DFT results

With DFT-r2SCAN, we obtain for a hydrogen–carbon defect pair (H_i–C_Si) in β-silicon nitride (charge -3, C1 symmetry, atom: the defect's H, with 1 C as neighbours) (remark: further local modes may be missing) a single-atom (Einstein) wavenumber (stiffest axis, with all other atoms held) of 3131 cm-1, a single-atom (Einstein) wavenumber (middle axis, with all other atoms held) of 1377 cm-1 and a single-atom (Einstein) wavenumber (softest axis, with all other atoms held) of 1191 cm-1.
With LC-ωPBE-D3(BJ)/SMD//B3LYP-D4, we obtain for the rupture of the Si–N linkage of Si(NH2)3–N(SiH3)2 (a molecular model of silicon nitride) by HF and H3O⁺ acting together in water (3 further explicit waters, etchant at 1 mol/L, its parts already together, an alternative to the lowest path found, associative path) (remark: this method missed its lab check; ωB97M-V's Si-N barriers are far below those from measured etch rates) a Gibbs energy barrier at 25 °C (largest rise from the reactants or any minimum reached first) of 82.0 kJ/mol.
Calculations on the band of the twist of SiH2 bonded to two O (one mode per cell) at the reacting site after the step O-SiH2I* + H2O → O-SiH2(OH)* + HI (earlier: SiH2I2 binds at O-H and loses I as HI) on (101)-oriented alpha-cristobalite SiO2 with 4.9 Q3 Si-OH surface sites per nm² (1.6 nm² cell) with r2SCAN+rVV10 (remark: such values missed their lab check in r2SCAN+rVV10; the product may have lower forms) yield a harmonic wavenumber of 781 cm-1 and a harmonic wavenumber with D in place of H of 570 cm-1.
With PBE0-D3(BJ)//ωB97X-D3(BJ), we obtain for the ligand-exchange pathway from MoOCl4 + SiH2I2 to MoOCl3I + SiH2ClI in the gas phase (remark: not checked against measurements) a reaction enthalpy at 298 K of -13.6 kJ/mol.
With ωB97M-V/SMD//B3LYP-D4, we obtain for the second intermediate in the aqueous cleavage of the Si-O bond of Si(OSiH3)2(OH)-OSiH3 (a cluster model of SiO2) by H2O2 (keeping its O-O bond) (3 further explicit waters, etchant at 1 mol/L, associative path; at this point: adduct) a Si-O Wiberg bond order (bond to the leaving group) of 0.35, an intrinsic atomic orbital charge on the central Si of 1.87 e and an intrinsic atomic orbital charge on the leaving O of -0.84 e.
With RPBE//rev-vdW-DF2, we obtain for adsorbed H atom on RhAl(110) with mixed Al–Rh termination (remark: the same calculation in rev-vdW-DF2 missed its lab check) a formation energy (against H2(g)) of -0.37 eV.
Calculations on a fluorine-for-carbon substitution (F_C) in beta-silicon carbide (charge +1, F relaxed off the site, no free-carrier scattering) with r2SCAN + T-matrix and Boltzmann transport (remark: this method missed its lab check on dopants that give free carriers; the defect's scattering is probably a little low; may not be converged in the phonon mesh; its structure depends on the supercell's size) yield a threshold defect concentration (lowering the lattice thermal conductivity at 300 K by 10%) of 2.8e+18 cm⁻³ and a threshold defect concentration (lowering the lattice thermal conductivity at 300 K by 50%) of 5.7e+19 cm⁻³.
With HSE06 on r2SCAN geometries, we obtain for an O atom (bonded to 1 Ga and 2 Zn; 2.43 Å from the defect) at an O vacancy holding one H (charge -1; as H on metal; the missing O was bonded to 1 In, 1 Ga and 2 Zn; nearest metals Zn at 1.9 Å, Ga at 1.9 Å, In at 2.2 Å, Zn at 2.3 Å and Zn at 3.4 Å) in amorphous InGaZnO_x (In/Ga/Zn molar ratio 5/1/6) (remark: such values missed their lab check; a learned potential made the glass; it may ionize in a larger cell; metals trap two of the electrons, and in HSE06 such forms are almost never as stable as charge +1) a quadrupole coupling C_Q of ¹⁷O of 4.02 MHz.
Calculations on Ir in Fm-3m (under a constant hydrostatic tension of 2 GPa, in tension along [100], other stresses relaxed, stress and strain counted from the hydrostatic state) with DFT-r2SCAN (remark: past the first instability in r2SCAN) yield a distance between the Ir-Ir neighbours that the load stretches most (at 27.5% tensile strain) of 3.056 Å and a distance between the Ir-Ir neighbours that the load stretches most (at 30% tensile strain) of 3.091 Å.
With DFT-HSE06, we obtain for interstitial H near the interface of amorphous Al2O3 on amorphous InGaZnO4 (0.1 Å into the amorphous Al2O3 from interface 2, bonded to 1 O at charge +1, bonded to 1 Ga at charge -1, Fermi level at the VBM of amorphous InGaZnO4, against H2 molecules) (remark: one site in one model; not checked against measurements) a formation energy (charge -1) of 4.56 eV.
With ωB97X-D3(BJ), we obtain for gaseous Fe(CO)3(OH2)⁺ (quartet, cation of: aquatricarbonyliron) (remark: a ground state's spin is unsure) a shortest Fe-C distance (center to ligand) of 2.006 Å, a longest Fe-C distance (center to ligand) of 2.019 Å, a Fe-O distance (center to ligand) of 2.098 Å, a smallest C-Fe-C angle of 109 degrees, a largest C-Fe-C angle of 110 degrees and a smallest C-Fe-O angle of 107 degrees.
Calculations on boron at an interstitial site (B_i) in monoclinic hafnium oxide (charge +2, spin 1/2, about C1 symmetry, nucleus: Hf with 7 O at 2.01 to 2.32 Å, 4.5 Å from the atom with the most spin) with r2SCAN on HSE06 geometries (remark: this charge is never the stable one; the isotropic part lacks core polarization) yield an isotropic ¹⁷⁷Hf hyperfine coupling a of 25.0 MHz and an axial ¹⁷⁷Hf hyperfine coupling b (A∥ = a + 2b) of 0.99 MHz.